At the r2SCAN meta-GGA level, an O atom (bonded to 4 Zn; 3.54 Å from the defect) at an O vacancy (charge +2; the missing O was bonded to 1 In and 2 Zn; nearest metals In at 2.2 Å, Zn at 2.7 Å, Zn at 2.8 Å, Zn at 2.8 Å and Zn at 3.0 Å) in amorphous multicomponent oxide with In, Ga and Zn cations in a mole ratio of 5:1:6 (remark: such values missed their lab check; a learned potential made the glass; includes a lasting rearrangement of the glass) shows a ¹⁷O quadrupolar coupling constant C_Q of -1.73 MHz and an electric field gradient asymmetry parameter of 0.25.

At the LAK on r2SCAN geometries level, an O atom (bonded to 1 Ga and 3 Zn; 3.48 Å from the defect) at an O vacancy holding one H (charge -1; as H on metal; the missing O was bonded to 4 Zn; nearest metals Zn at 1.6 Å, Zn at 1.8 Å, Zn at 1.8 Å, Zn at 2.3 Å and Zn at 3.1 Å) in amorphous multicomponent oxide with In, Ga and Zn cations in a mole ratio of 1:3:6 (remark: such values missed their lab check; a learned potential made the glass; metals trap two of the electrons, and in HSE06 such forms are almost never as stable as charge +1; the sign means little, as η is near 1) shows a ¹⁷O quadrupolar coupling constant C_Q of 1.64 MHz.

At the HSE06 on r2SCAN geometries level, an O atom (bonded to 2 Ga and 1 Zn; 3.21 Å from the defect) at an O vacancy holding two H (charge 0; as two H on metals; the missing O was bonded to 2 Ga and 2 Zn; nearest metals Ga at 2.2 Å, Ga at 2.4 Å, Zn at 2.5 Å, Zn at 2.6 Å and Ga at 3.6 Å) in amorphous Ga-Zn mixed oxide with a molar Ga-to-Zn ratio of 2:1 (remark: such values missed their lab check; a learned potential made the glass) shows a ¹⁷O quadrupolar coupling constant C_Q of 5.31 MHz.

At the HSE06 on r2SCAN geometries level, an O atom (bonded to 3 Ga; 3.61 Å from the defect) at an O vacancy with two H 3.9 and 4.1 Å away (charge 0; as two H on metals; the missing O was bonded to 3 Ga; the metals nearest to the vacant site are Ga at 2.1 Å, Ga at 2.1 Å, Ga at 2.8 Å, Ga at 2.9 Å and Ga at 2.9 Å) in amorphous In-Ga mixed oxide with a molar In-to-Ga ratio of 1:5 (remark: such values missed their lab check; a learned potential made the glass; includes a lasting rearrangement of the glass) shows a ¹⁷O quadrupolar coupling constant C_Q of 6.36 MHz.

According to LAK on r2SCAN geometries, an O atom (bonded to 4 In; 3.01 Å from the defect) at an O vacancy holding two H (charge 0; as two H on metals; the missing O was bonded to 3 In; nearest metals In at 2.0 Å, In at 2.1 Å, In at 2.2 Å, In at 3.3 Å and Zn at 3.3 Å) in amorphous In-Zn mixed oxide with a molar In-to-Zn ratio of 5:1 (remark: such values missed their lab check; a learned potential made the glass) has a ¹⁷O quadrupolar coupling constant C_Q of 1.78 MHz.

At the HSE06 on r2SCAN geometries level, an O atom (bonded to 2 In and 1 Zn at 1.96 to 2.15 Å) in amorphous multicomponent oxide with In, Ga and Zn cations in a mole ratio of 2:3:1 (defect-free, quenched sample 3) (remark: such values missed their lab check; a learned potential made the glass; the sign means little, as η is near 1) shows a ¹⁷O quadrupolar coupling constant C_Q of 3.10 MHz.

At the HSE06 on r2SCAN geometries level, an O atom (bonded to 2 In and 2 Zn at 1.94 to 2.12 Å) in amorphous multicomponent oxide with In, Ga and Zn cations in a mole ratio of 3:1:1 (defect-free, quenched sample 8) (remark: such values missed their lab check; a learned potential made the glass) shows a ¹⁷O quadrupolar coupling constant C_Q of -2.34 MHz.

According to HSE06 on r2SCAN geometries, an O atom (bonded to 4 Zn; 3.25 Å from the defect) at an O vacancy (charge 0; the missing O was bonded to 1 In and 3 Zn; nearest metals Zn at 1.8 Å, Zn at 1.9 Å, In at 2.2 Å, Zn at 2.8 Å and Zn at 3.4 Å) in amorphous In-Zn mixed oxide with a molar In-to-Zn ratio of 1:3 (remark: such values missed their lab check; a learned potential made the glass) has a ¹⁷O quadrupolar coupling constant C_Q of -1.59 MHz.

At the r2SCAN meta-GGA level, an O atom (bonded to 3 Ga; 2.78 Å from the defect) at an O vacancy holding one H (charge +1; as H on metal; the missing O was bonded to 1 In and 2 Ga; nearest metals Ga at 2.1 Å, In at 2.5 Å, Ga at 2.6 Å, Ga at 3.2 Å and Ga at 3.4 Å) in amorphous multicomponent oxide with In, Ga and Zn cations in a mole ratio of 1:4:1 (remark: such values missed their lab check; a learned potential made the glass) shows a ¹⁷O quadrupolar coupling constant C_Q of 4.12 MHz and an electric field gradient asymmetry parameter of 0.39.

According to LAK on r2SCAN geometries, an O atom (bonded to 2 In and 2 Ga; 2.91 Å from the defect) at interstitial H (charge +1; as a hydroxyl; nearest metals In at 2.5 Å, In at 2.6 Å, In at 2.8 Å, Ga at 2.9 Å and In at 3.0 Å) in amorphous In-Ga mixed oxide with a molar In-to-Ga ratio of 2:1 (remark: such values missed their lab check; a learned potential made the glass; includes a lasting rearrangement of the glass) has a ¹⁷O quadrupolar coupling constant C_Q of 2.05 MHz.

According to LAK on r2SCAN geometries, an O atom (bonded to 4 Zn; 2.51 Å from the defect) at interstitial H (charge +1; as a hydroxyl; nearest metals In at 2.5 Å, Zn at 2.6 Å, In at 2.6 Å, Zn at 2.7 Å and Zn at 2.8 Å) in amorphous multicomponent oxide with In, Ga and Zn cations in a mole ratio of 2:1:3 (remark: such values missed their lab check; a learned potential made the glass) has a ¹⁷O quadrupolar coupling constant C_Q of -2.20 MHz.

At the r2SCAN meta-GGA level, an O atom (bonded to 1 Ga and 3 Zn; 3.26 Å from the defect) at an O vacancy with one H 2.4 Å away (charge -1; as H on metal; the missing O was bonded to 1 Ga and 2 Zn; the metals nearest to the vacant site are Ga at 1.4 Å, Zn at 1.6 Å, Zn at 1.7 Å, Ga at 3.3 Å and Ga at 3.4 Å) in amorphous Ga-Zn mixed oxide with a molar Ga-to-Zn ratio of 1:1 (remark: such values missed their lab check; a learned potential made the glass; metals trap two of the electrons) shows a ¹⁷O quadrupolar coupling constant C_Q of -2.38 MHz and an electric field gradient asymmetry parameter of 0.61.

At the r2SCAN meta-GGA level, an O atom (bonded to 3 In; 2.85 Å from the defect) at an O vacancy holding two H (charge +2; as one H on metal and a hydroxyl; the missing O was bonded to 4 In; nearest metals In at 2.0 Å, In at 2.3 Å, In at 2.4 Å, In at 2.9 Å and In at 4.0 Å) in amorphous In<sub>2</sub>O<sub>3</sub> (remark: such values missed their lab check; a learned potential made the glass; the sign means little, as η is near 1) shows a ¹⁷O quadrupolar coupling constant C_Q of 4.43 MHz and an electric field gradient asymmetry parameter of 0.97.

According to HSE06 on r2SCAN geometries, an O atom (bonded to 3 Ga; to 2 Ga without the defect; 3.70 Å from the defect) at interstitial H (charge -1; as H on metal; nearest metals Ga at 1.7 Å, Ga at 1.9 Å, Ga at 2.7 Å, Ga at 3.3 Å and Ga at 3.4 Å) in amorphous Ga-Zn mixed oxide with a molar Ga-to-Zn ratio of 5:1 (remark: such values missed their lab check; a learned potential made the glass; usually not the lowest form at this charge) has a ¹⁷O quadrupolar coupling constant C_Q of 6.55 MHz.

At the r2SCAN meta-GGA level, an O atom (neighbours Ga at 1.89 Å (which has 5 O), Ga at 1.90 Å (4 O), Ga at 1.99 Å (5 O), Ga at 2.10 Å (4 O); 3.97 Å from the defect) at an O vacancy holding one H (charge -1; as H on metal; the missing O was bonded to 3 Ga; nearest metals Ga at 1.6 Å, Ga at 1.9 Å, Ga at 2.1 Å, Ga at 3.2 Å and Ga at 3.4 Å) in amorphous Ga<sub>2</sub>O<sub>3</sub> (remark: such values missed their lab check; a learned potential made the glass; metals trap two of the electrons) shows a ¹⁷O quadrupolar coupling constant C_Q of 2.84 MHz and an electric field gradient asymmetry parameter of 0.40.

According to HSE06 on r2SCAN geometries, an O atom (bonded to 2 Ga and 1 Zn at 1.79 to 2.12 Å) in amorphous Ga-Zn oxide (Ga:Zn = 1:5) (defect-free, quenched sample 5) (remark: such values missed their lab check; a learned potential made the glass) has a ¹⁷O quadrupolar coupling constant C_Q of 5.41 MHz.

At the HSE06 on r2SCAN geometries level, an O atom (bonded to 2 In and 2 Ga at 1.88 to 2.31 Å) in amorphous In-Ga mixed oxide with a molar In-to-Ga ratio of 1:2 (defect-free, quenched sample 3) (remark: such values missed their lab check; a learned potential made the glass) shows a ¹⁷O quadrupolar coupling constant C_Q of 2.95 MHz.

At the HSE06 on r2SCAN geometries level, an O atom (bonded to 2 In and 1 Ga at 1.83 to 2.15 Å) in amorphous In-Ga mixed oxide with a molar In-to-Ga ratio of 3:1 (defect-free, quenched sample 5) (remark: such values missed their lab check; a learned potential made the glass) shows a ¹⁷O quadrupolar coupling constant C_Q of 5.65 MHz.

According to HSE06 on r2SCAN geometries, an O atom (bonded to 2 In and 1 Zn at 2.00 to 2.12 Å) in amorphous multicomponent oxide with In, Ga and Zn cations in a mole ratio of 3:2:1 (defect-free, quenched sample 7) (remark: such values missed their lab check; a learned potential made the glass; the sign means little, as η is near 1) has a ¹⁷O quadrupolar coupling constant C_Q of -3.99 MHz.

At the r2SCAN meta-GGA level, an O atom (bonded to 1 Ga and 3 Zn; to 1 Ga and 2 Zn without the defect; 2.70 Å from the defect) at an O vacancy holding two H (charge 0; as two H on metals; the missing O was bonded to 2 Ga and 1 Zn; nearest metals Zn at 1.7 Å, Ga at 2.3 Å, Ga at 2.3 Å, Zn at 3.4 Å and Ga at 3.4 Å) in amorphous Ga-Zn mixed oxide with a molar Ga-to-Zn ratio of 1:2 (remark: such values missed their lab check; a learned potential made the glass) shows a ¹⁷O quadrupolar coupling constant C_Q of 2.04 MHz and an electric field gradient asymmetry parameter of 0.74.

According to r2SCAN meta-GGA, an O atom (bonded to 2 Ga and 1 Zn; 2.91 Å from the defect) at an O vacancy holding one H (charge -1; as H on metal; the missing O was bonded to 1 In and 2 Zn; nearest metals Zn at 1.7 Å, Zn at 1.9 Å, In at 2.3 Å, Ga at 3.3 Å and Ga at 3.7 Å) in amorphous multicomponent oxide with In, Ga and Zn cations in a mole ratio of 1:2:1 (remark: such values missed their lab check; a learned potential made the glass; metals trap two of the electrons, and in HSE06 such forms are almost never as stable as charge +1) has a ¹⁷O quadrupolar coupling constant C_Q of 5.91 MHz and an electric field gradient asymmetry parameter of 0.24.

At the HSE06 on r2SCAN geometries level, an O atom (bonded to 4 Zn at 1.96 to 2.08 Å) (the higher in coupling of 2 such) in amorphous In-Zn mixed oxide with a molar In-to-Zn ratio of 1:5 (defect-free, quenched sample 5) (remark: such values missed their lab check; a learned potential made the glass) shows a ¹⁷O quadrupolar coupling constant C_Q of -2.23 MHz.

According to HSE06 on r2SCAN geometries, an O atom (bonded to 3 In and 1 Zn; 3.51 Å from the defect) at an O vacancy with one H 2.3 Å away (charge -1; as H on metal; the missing O was bonded to 2 In and 2 Zn; the metals nearest to the vacant site are Zn at 1.6 Å, In at 1.8 Å, Zn at 1.9 Å, In at 2.3 Å and Ga at 3.4 Å) in melt-quenched amorphous InGaZnO<sub>4</sub> (quench rate 270 K/ps) (remark: such values missed their lab check; a learned potential made the glass; it may ionize in a larger cell; metals trap two of the electrons, and in HSE06 such forms are almost never as stable as charge +1) has a ¹⁷O quadrupolar coupling constant C_Q of 3.54 MHz.

According to r2SCAN meta-GGA, an O atom (bonded to 4 In at 2.13 to 2.28 Å) in amorphous In-Zn mixed oxide with a molar In-to-Zn ratio of 2:1 (defect-free, quenched sample 5) (remark: such values missed their lab check; a learned potential made the glass) has a ¹⁷O quadrupolar coupling constant C_Q of 2.39 MHz and an electric field gradient asymmetry parameter of 0.61.